DFT results

scalar-relativistic r2SCAN predicts that the P + Br system (two neutral atoms in free space) (lowest-lying state found, unrestricted orbitals) has a ⟨S²⟩ value at R = 0.2 Å of 0.00, a ⟨S²⟩ value at R = 0.25 Å of 6.00, a ⟨S²⟩ value at R = 0.3 Å of 6.01, a ⟨S²⟩ value at R = 0.35 Å of 6.01, a ⟨S²⟩ value at R = 0.4 Å of 6.01 and a ⟨S²⟩ value at R = 0.45 Å of 6.01.

scalar-relativistic r2SCAN gives the Zr + Pb system (two neutral atoms in free space) (lowest-lying state found, unrestricted orbitals) a ⟨S²⟩ value at R = 1.4 Å of 2.02, a ⟨S²⟩ value at R = 1.5 Å of 2.02, a ⟨S²⟩ value at R = 1.6 Å of 2.02, a ⟨S²⟩ value at R = 1.8 Å of 2.03, a ⟨S²⟩ value at R = 2 Å of 2.06 and a ⟨S²⟩ value at R = 2.2 Å of 0.77.

scalar-relativistic r2SCAN predicts that the Pt + Bi system (two neutral atoms in free space) (lowest-lying state found, unrestricted orbitals) has a ⟨S²⟩ value at R = 0.45 Å of 0.75, a ⟨S²⟩ value at R = 0.5 Å of 0.75, a ⟨S²⟩ value at R = 0.6 Å of 3.76, a ⟨S²⟩ value at R = 0.7 Å of 0.76, a ⟨S²⟩ value at R = 0.8 Å of 0.76 and a ⟨S²⟩ value at R = 0.9 Å of 0.75.

scalar-relativistic r2SCAN predicts that the Al + Si system (two neutral atoms in free space) (lowest-lying state found, unrestricted orbitals) has a ⟨S²⟩ value at R = 0.125 Å of 3.75, a ⟨S²⟩ value at R = 0.15 Å of 0.75, a ⟨S²⟩ value at R = 0.2 Å of 0.75, a ⟨S²⟩ value at R = 0.25 Å of 0.75, a ⟨S²⟩ value at R = 0.3 Å of 0.75 and a ⟨S²⟩ value at R = 0.35 Å of 1.35.

scalar-relativistic r2SCAN predicts that the He + V system (two neutral atoms in free space) (lowest-lying state found, unrestricted orbitals) has a ⟨S²⟩ value at R = 2 Å of 8.75, a ⟨S²⟩ value at R = 2.2 Å of 8.75 and a ⟨S²⟩ value at R = 2.4 Å of 8.75.

scalar-relativistic r2SCAN gives an isolated pair of neutral Ne and Ba atoms (lowest electronic state found, spin-unrestricted) a ⟨S²⟩ value at R = 1.2 Å of 0.00, a ⟨S²⟩ value at R = 1.3 Å of 0.00, a ⟨S²⟩ value at R = 1.4 Å of 0.00, a ⟨S²⟩ value at R = 1.5 Å of 0.00, a ⟨S²⟩ value at R = 1.6 Å of 0.00 and a ⟨S²⟩ value at R = 1.8 Å of 0.00.

scalar-relativistic r2SCAN gives an isolated pair of neutral Na and Mo atoms (lowest electronic state found, spin-unrestricted) a ⟨S²⟩ value at R = 1.8 Å of 8.96, a ⟨S²⟩ value at R = 2 Å of 8.99, a ⟨S²⟩ value at R = 2.2 Å of 9.01, a ⟨S²⟩ value at R = 2.4 Å of 9.04 and a ⟨S²⟩ value at R = 2.6 Å of 9.07.

scalar-relativistic r2SCAN predicts that the Ne + Mg system (two neutral atoms in free space) (lowest-lying state found, unrestricted orbitals) has a ⟨S²⟩ value at R = 0.8 Å of 0.00, a ⟨S²⟩ value at R = 0.9 Å of 0.00, a ⟨S²⟩ value at R = 1 Å of 0.00, a ⟨S²⟩ value at R = 1.1 Å of 0.00, a ⟨S²⟩ value at R = 1.2 Å of 0.00 and a ⟨S²⟩ value at R = 1.3 Å of 0.00.

scalar-relativistic r2SCAN gives an isolated pair of neutral Si and P atoms (lowest electronic state found, spin-unrestricted) a ⟨S²⟩ value at R = 0.4 Å of 3.76, a ⟨S²⟩ value at R = 0.45 Å of 0.75, a ⟨S²⟩ value at R = 0.5 Å of 0.75, a ⟨S²⟩ value at R = 0.6 Å of 0.75, a ⟨S²⟩ value at R = 0.7 Å of 0.76 and a ⟨S²⟩ value at R = 0.8 Å of 0.76.

scalar-relativistic r2SCAN gives the Ne + P system (two neutral atoms in free space) (lowest-lying state found, unrestricted orbitals) a ⟨S²⟩ value at R = 0.8 Å of 0.76, a ⟨S²⟩ value at R = 0.9 Å of 0.76, a ⟨S²⟩ value at R = 1 Å of 0.76, a ⟨S²⟩ value at R = 1.1 Å of 0.76, a ⟨S²⟩ value at R = 1.2 Å of 0.76 and a ⟨S²⟩ value at R = 1.3 Å of 0.76.

scalar-relativistic r2SCAN predicts that an isolated pair of neutral Cd and Bi atoms (lowest electronic state found, spin-unrestricted) has a ⟨S²⟩ value at R = 0.9 Å of 0.75, a ⟨S²⟩ value at R = 1 Å of 0.75, a ⟨S²⟩ value at R = 1.1 Å of 0.76, a ⟨S²⟩ value at R = 1.2 Å of 0.76, a ⟨S²⟩ value at R = 1.3 Å of 0.76 and a ⟨S²⟩ value at R = 1.4 Å of 0.76.

scalar-relativistic r2SCAN gives an isolated pair of neutral Cs and La atoms (lowest electronic state found, spin-unrestricted) a ⟨S²⟩ value at R = 2.4 Å of 2.47, a ⟨S²⟩ value at R = 2.6 Å of 2.47, a ⟨S²⟩ value at R = 2.8 Å of 6.01, a ⟨S²⟩ value at R = 3 Å of 6.01 and a ⟨S²⟩ value at R = 3.25 Å of 2.30.

scalar-relativistic r2SCAN predicts that the Ta + Os system (two neutral atoms in free space) (lowest-lying state found, unrestricted orbitals) has a ⟨S²⟩ value at R = 1 Å of 1.12, a ⟨S²⟩ value at R = 1.1 Å of 1.06, a ⟨S²⟩ value at R = 1.2 Å of 0.75, a ⟨S²⟩ value at R = 1.3 Å of 0.75, a ⟨S²⟩ value at R = 1.4 Å of 0.76 and a ⟨S²⟩ value at R = 1.5 Å of 0.76.

scalar-relativistic r2SCAN predicts that the Co + Hg system (two neutral atoms in free space) (lowest-lying state found, unrestricted orbitals) has a ⟨S²⟩ value at R = 1.4 Å of 0.82, a ⟨S²⟩ value at R = 1.5 Å of 1.15, a ⟨S²⟩ value at R = 1.6 Å of 1.34, a ⟨S²⟩ value at R = 1.8 Å of 3.78, a ⟨S²⟩ value at R = 2 Å of 3.78 and a ⟨S²⟩ value at R = 2.2 Å of 3.78.

scalar-relativistic r2SCAN predicts that an isolated pair of neutral F and Ne atoms (lowest electronic state found, spin-unrestricted) has a ⟨S²⟩ value at R = 1.3 Å of 0.75, a ⟨S²⟩ value at R = 1.4 Å of 0.75, a ⟨S²⟩ value at R = 1.5 Å of 0.75, a ⟨S²⟩ value at R = 1.6 Å of 0.75, a ⟨S²⟩ value at R = 1.8 Å of 0.75 and a ⟨S²⟩ value at R = 2 Å of 0.75.

scalar-relativistic r2SCAN gives the Cl + Ga system (two neutral atoms in free space) (lowest-lying state found, unrestricted orbitals) a ⟨S²⟩ value at R = 1.8 Å of 0.00 and a ⟨S²⟩ value at R = 2 Å of 0.00.

scalar-relativistic r2SCAN predicts that the B + Se system (two neutral atoms in free space) (lowest-lying state found, unrestricted orbitals) has a ⟨S²⟩ value at R = 0.35 Å of 0.75, a ⟨S²⟩ value at R = 0.4 Å of 0.75, a ⟨S²⟩ value at R = 0.45 Å of 0.75, a ⟨S²⟩ value at R = 0.5 Å of 0.75, a ⟨S²⟩ value at R = 0.6 Å of 0.75 and a ⟨S²⟩ value at R = 0.7 Å of 0.75.

scalar-relativistic r2SCAN gives the Si + Au system (two neutral atoms in free space) (lowest-lying state found, unrestricted orbitals) a ⟨S²⟩ value at R = 2 Å of 0.76.

scalar-relativistic r2SCAN predicts that an isolated pair of neutral Tc and Hg atoms (lowest electronic state found, spin-unrestricted) has a ⟨S²⟩ value at R = 2.6 Å of 8.80.

scalar-relativistic r2SCAN predicts that the Ni + Mo system (two neutral atoms in free space) (lowest-lying state found, unrestricted orbitals) has a ⟨S²⟩ value at R = 0.25 Å of 2.00, a ⟨S²⟩ value at R = 0.3 Å of 0.00, a ⟨S²⟩ value at R = 0.35 Å of 2.00, a ⟨S²⟩ value at R = 0.4 Å of 2.01, a ⟨S²⟩ value at R = 0.45 Å of 2.02 and a ⟨S²⟩ value at R = 0.5 Å of 2.02.

scalar-relativistic r2SCAN gives the Ge + Os system (two neutral atoms in free space) (lowest-lying state found, unrestricted orbitals) a ⟨S²⟩ value at R = 0.35 Å of 2.00, a ⟨S²⟩ value at R = 0.4 Å of 2.00, a ⟨S²⟩ value at R = 0.45 Å of 2.00, a ⟨S²⟩ value at R = 0.5 Å of 0.00, a ⟨S²⟩ value at R = 0.6 Å of 0.00 and a ⟨S²⟩ value at R = 0.7 Å of 0.00.

scalar-relativistic r2SCAN gives an isolated pair of neutral Sb and Xe atoms (lowest electronic state found, spin-unrestricted) a ⟨S²⟩ value at R = 3.75 Å of 3.75 and a ⟨S²⟩ value at R = 4 Å of 3.75.

scalar-relativistic r2SCAN predicts that an isolated pair of neutral Ne and S atoms (lowest electronic state found, spin-unrestricted) has a ⟨S²⟩ value at R = 2.4 Å of 2.01, a ⟨S²⟩ value at R = 2.6 Å of 2.01 and a ⟨S²⟩ value at R = 2.8 Å of 2.01.

scalar-relativistic r2SCAN predicts that the He + I system (two neutral atoms in free space) (lowest-lying state found, unrestricted orbitals) has a ⟨S²⟩ value at R = 0.1 Å of 0.75, a ⟨S²⟩ value at R = 0.125 Å of 0.75, a ⟨S²⟩ value at R = 0.15 Å of 0.75, a ⟨S²⟩ value at R = 0.2 Å of 0.75, a ⟨S²⟩ value at R = 0.25 Å of 0.75 and a ⟨S²⟩ value at R = 0.3 Å of 0.75.